r2SCAN+U gives CrSb3(PO4)6 (R3) a bulk over shear modulus of 1.41, a longitudinal sound speed of 6.16 km/s, a transverse sound speed of 3.72 km/s, a mean sound speed of 4.11 km/s, a Debye temperature of 521 K and a minimum lattice thermal conductivity of 1.4 W/(m K).
r2SCAN+rVV10 shifted to the HSE06 gap gives InBrCl$_{2}$ (P-1) an onset of direct absorption at 1 per μm of 4.42 eV, a calculated onset above band gap of 0.07 eV, an onset of direct absorption at 10 per μm of 4.82 eV, a direct absorption at 589 nm of 0.00 per μm and an efficiency of an ideal solar cell 0.5 μm thick by direct absorption of 0.0 %.
r2SCAN+rVV10 gives Rb$_{2}$DyTmSe$_{4}$ (P2/m) a nearest neighbours (Tm–Se) of 2.84 Å, a nearest neighbours (Dy–Se) of 2.87 Å and a nearest neighbours (Rb–Se) of 3.38 Å.
r2SCAN gives Ca3Pt4Zn4 (Immm) an electrons per atom (filled shells, Pt 5d) of 9.5, a band centre from the Fermi level (filled shells, Pt 5d) of -3.08 eV, an electrons per atom (filled shells, Zn 3d) of 10 and a band centre from the Fermi level (filled shells, Zn 3d) of -7.31 eV.
r2SCAN+rVV10 gives V$_{3}$InSb$_{5}$ (P6/mmm) a mean Bader basin volume (V) of 11.7 Å³, a mean Bader basin volume (In) of 30.6 Å³ and a mean Bader basin volume (Sb) of 30.4 Å³.
r2SCAN predicts that Cs$_{2}$KTlF$_{6}$ (Fm-3m) has a volume of 20.7 Å³/atom.
r2SCAN gives SrLa2SnN4 (Cmcm) an elastic constant (C44) of 18.6 GPa, an elastic constant (C55) of 57.5 GPa and an elastic constant (C66) of 31.5 GPa.
r2SCAN predicts that CoRuGa$_{2}$ (P4/mmm) has an electrons per atom (filled shells, Co 3d) of 8.0, a band centre from the Fermi level (filled shells, Co 3d) of -1.50 eV, an electrons per atom (filled shells, Ru 4d) of 7.6, a band centre from the Fermi level (filled shells, Ru 4d) of -2.41 eV, an electrons per atom (filled shells, Ga 4s) of 1.0 and a band centre from the Fermi level (filled shells, Ga 4s) of -7.65 eV.
r2SCAN gives La$_{2}$Pd$_{4}$AuGe$_{3}$ (P-4m2) a unscreened plasma energy of free electrons of 4.34 eV, a least unscreened plasma energy over polarisations of 3.28 eV, a lowest plasmon of 12.45 eV, a plasmonic quality −ε1/ε2 at 633 nm of 0.21, a sunlight absorbed by an opaque piece of 41 % and a daylight through a 10 nm film of 35 %.
r2SCAN+U predicts that Ba$_{3}$Fe$_{2}$GaO$_{9}$ (P-3m1) has a log moment slope with log volume of 0.55 and a hydrostatic bulk modulus of 141 GPa.
r2SCAN predicts that ScHf2Fe (Cmcm) has a shear modulus of 31.2 GPa, a Young's modulus of 84.2 GPa, a Poisson ratio of 0.35, a density of 9.60 g/cm³, a hydrostatic bulk modulus of 94.0 GPa and a universal anisotropy index of 1.8.
r2SCAN predicts that Mo$_{3}$Rh$_{2}$Pt$_{2}$ (P-1) has a states at the Fermi level per eV per atom of its element (Mo 4d) of 0.88, a states at the Fermi level per eV per atom of its element (Rh 4d) of 0.80 and a states at the Fermi level per eV per atom of its element (Pt 5d) of 0.31.
r2SCAN gives KPt5 (P6/mmm) a colour CIELAB (L*) of 84, a colour CIELAB (a*) of 1, a colour CIELAB (b*) of 1 and a colour CIELAB (C*) of 1.
r2SCAN+rVV10 gives Ta$_{2}$PdSe$_{6}$ (C2/m) a states at the Fermi level of 0.14 per eV per atom.
r2SCAN gives La$_{6}$Ti$_{3}$S$_{14}$ (P3) an electron mass (in the ab plane) of 11 m_e and an electron mass (along c) of 7.1 m_e.
r2SCAN+U predicts that Rb$_{6}$ZnFeO$_{5}$ (Cm) has a formation energy of -1.43 eV/atom.